Computed values

Crystal	Space group	System	Functional	Density of states within about 0.2 eV of the Fermi energy [states/eV per atom]
Mg4CuGa	C2/c, no. 15	(001) facet, 4.8 Å film	PBEsol	0.414